Calculations on C_O-H_i in c-indium sesquioxide (charge 0, spin 1/2, about C1 symmetry, nucleus: In with 5 O at 2.14 to 2.22 Å and 1 C at 2.40 Å, 2.4 Å from the atom with the most spin) with DD-PBE0 on HSE06 geometries (remark: this charge is never the stable one) yield a quadrupole coupling eQVzz/h of ¹¹⁵In of -98.1 MHz and a net spin on the atom (in its Voronoi cell) of 0.009 electrons.